Computed values

Formula	Space group	Case	Method	Remark	Result
otherwise clean Si(001)-(2×1) surface	-	reaction SiHCl* → Si* + HCl(g) (elimination from an adsorbed fragment; the group's Cl leaves with one of its own H atoms) bridging the two atoms of one dimer (Si and Si), 2.36 nm² surface cell	r²SCAN+rVV10	not checked against measurements; the path was followed in a higher electronic state; the products lie above the transition state; the saddle covers only part of the step	effective energy barrier including the desorption step (largest climb from any state to any later state) 2.62 eV
orthorhombic nickel silicide (Ni2Si)	Pnma, #62	F trapped at a vacancy of Si, F at a site neighboring 10 Ni	DFT (r2SCAN)	-	smallest ħω of the three localized F modes in a rigid host lattice 11 meV; second-lowest of the three local vibrational mode energies of F (host atoms fixed) 16 meV; energy of the highest of the three local vibrational modes of F in a frozen host lattice 25 meV
the reaction Mo(Cp)* + H* → Mo* + CpH* on Si-terminated hexagonal MoSi2(10-11)	-	-	harmonic transition-state theory on optB88-vdW//rev-vdW-DF2	the same calculation in rev-vdW-DF2 missed its lab check on barriers; only an estimate, as no saddle converged	log10 k_fwd (s⁻¹ per site, unit coverages) at 200 °C -19.3; log10 k_fwd (s⁻¹ per site, unit coverages) at 300 °C -13.6; log10 k_fwd (s⁻¹ per site, unit coverages) at 400 °C -9.5; log10(k_rev/s⁻¹) at 300 °C, per site at unit coverages 3.4
dissociative ionization of gaseous WOCl4(AsH3) to WOCl4⁺ + AsH3 + 2e⁻ by electron impact	-	-	B2GP-PLYP-D3(BJ)//ωB97X-D3(BJ)	not checked against measurements	minimum energy thermochemically required for the reaction at 0 K 10.83 eV
amorphous SiO2 bearing 4.1 OH groups per square nanometer	-	surface O atom (bonded to Si, and to Al of the adsorbate; 0.2 Å below the adsorbate-free surface's top heavy atom) beside reacted AlMe2(OiPr) (split into C4H10AlO (on O) and CH3 (on Si)), surface concentration Γ = 0.69 nm⁻²	r²SCAN ΔSCF on r²SCAN+rVV10 geometries	its lab check passed, but had no case like this; one small patch, and a learned potential made the glass; the surface is metastable, as it has a lower form; other products may be lower	O 1s binding energy (referenced to the vacuum level of the adsorbate-free surface, calibrated to one measured line) 537.55 eV; XPS chemical shift of O 1s from the substrate component -0.66 eV; initial-state O 1s chemical shift referenced to the substrate signal -0.65 eV; O 1s XPS shift due to final-state effects, measured from the substrate's own peak -0.01 eV
aqueous cleavage of the Si-O bond of Si(OH)2-O in the ring Si(OH)2O(SiH2O)3 (a cluster model of SiO2) by acid hydrolysis with H3O⁺	-	3 added explicit waters, c(etchant) = 1 mol/L, along the associative path	ωB97M-V/SMD//B3LYP-D4	this method missed its lab check; probably too high, as the hydronium must stay beside the bond	ΔG‡ at 25 °C (maximum rise in G from the reactants or any prior minimum) 88.9 kJ/mol; base-10 logarithm of the per-bond Eyring rate in s⁻¹ at 25 °C and an etchant concentration of 1 mol L⁻¹ -2.8; common logarithm of the per-bond second-order rate constant k2 in L mol⁻¹ s⁻¹ (Eyring theory, 25 °C, infinite dilution) -2.8
the gas-phase dissociation 1,3-C4F6 → CF2CFCFCF + F	-	parent molecule: hexafluoro-1,3-butadiene	ωB97M-V//ωB97X-D3(BJ)	not checked against measurements	bond dissociation energy at 0 K 5.56 eV
CH3Br adsorbed on the Si-terminated TaSi2(10-12) surface	-	-	rev-vdW-DF2	-	ΔZPE_ads 0.02 eV; net charge of the adsorbed species by Bader analysis 0.00 e; adsorption-induced work function shift Δφ for a surface area of 1.53 nm² per adsorbate -0.52 eV; maximum harmonic vibrational wavenumber of the adsorbate 3104 cm^-1
tungsten-doped β-Ga2O3 (C2/m) at a doping level of 6.3×10²⁰ cm⁻³ (1.67% of the gallium sites)	-	ordered neutral dopants, site CN = 6 (O neighbors), undoped-host lattice (r2SCAN), site sym. m, w/o SOC	LAK on r²SCAN geometries	not checked against measurements; dopant states pin the Fermi level, so the carrier count is an estimate	doped-to-undoped conduction band velocity ratio at the filling level for one electron per dopant, corrected for supercell band folding 0.99; spectral weight of the unfolded conduction band at the level corresponding to one electron per dopant 98 %; proportion of conduction-band wavefunction weight on W sites at EF assuming one electron per dopant 1.0 %; projection of the pristine host conduction band onto the atom the dopant replaces, at the Fermi energy assuming one electron per dopant 0.9 %
fluorine-terminated (110) face of rutile SnO2 with 4.7 bridging and 4.7 singly coordinated F per nm²	-	etch step *SnF + HCl(g) → *SnF-Cl + H (on 1 F) (HCl splitting its H-Cl bond), 1.29 nm² surface cell	r²SCAN+rVV10	sensitive to the slab's thickness	interatomic Sn-Cl distance in the activated complex (bond made by the reaction) 2.70 Å; chlorine-hydrogen distance in the transition-state geometry, for the bond that breaks 1.39 Å; lower bound on the magnitude of the transition-state imaginary frequency 78 cm^-1
reaction [In(C2H4NO2)(H2O)4]²⁺ + C2H4NO2⁻ ⇌ [In(C2H4NO2)2(H2O)2]⁺ + 2 H2O in aqueous solution	-	ligand, in any protonation state: glycinate	r²SCAN-D4/SMD//B3LYP-D4 with no outer waters	the same calculation in ωB97M-V/SMD missed its lab check; the method's mean absolute error on like measurements is 8.8 log units	log K for binding at 25 °C 16.4
monoclinic indium gallium zinc oxide (InGaZnO4)	P2/m, #10	Ga_i, Ga and Zn ordered in rows, charge +2, spin 1/2, about Cs symmetry, nucleus: O with 1 Ga at 2.00 Å and 3 In at 2.12 to 2.21 Å, 2.12 Å from the atom with the most spin	hybrid DFT (HSE06)	this charge is never the stable one	site-projected net spin of p character (PAW sphere) 0.049 electrons
gaseous IrCp2	-	name: bis(cyclopentadienyl)iridium	ωB97X-D3(BJ)	-	Hirshfeld charge q(Ir) 0.11 e; Hirshfeld charge per Cp ligand -0.05 e; Hirshfeld spin population on the Ir atom 0.57; Hirshfeld spin population on each cyclopentadienyl ligand 0.21
hydroxylated monoclinic ZrO2(-111), with 4.5 bridging OH per nm²	-	reaction MoCl5 → MoCl4* + Cl* at a full inhibitor layer of aniline (bound by aniline + OH* → C6H6N* + H2O; 2.3 per nm²), 1.33 nm² cell	optB88-vdW//r²SCAN+rVV10	not checked against measurements; other bonds change too	reaction energy from the separated reactants to the adsorbed products -1.81 eV
anatase TiO2 with 1 Zn_Ti + 1 Zn_i per 8 f.u.	-	lowest in energy of the arrangements tried, cell shape and volume relaxed, space group P1, parent anatase cell axes with a ≤ b	DFT (LDA)	not checked against measurements; includes local shifts around the defects	average a-axis polar displacement of titanium atoms 0.018 Å; polar displacement parallel to b averaged over titanium sites 0.023 Å; average polar shift of Ti in the c direction 0.016 Å
polar orthorhombic (Pca21) HfO2 with Nb on 3.12% of the cation sites and N on 1.56% of the anion sites	-	stress-free, one quasi-random Hf31NbO63N cell, uniform polarization reversal with oxygen crossing the cation planes, through Pbcm	DFT (r2SCAN)	not checked against measurements	ferroelectric switching energy barrier 175.2 meV per formula unit; E_reversed − E_initial (dopants fixed in place) 4.5 meV per formula unit; ferroelectric polarization Ps along c, half of the total reversal 2P_s 69.0 μC/cm2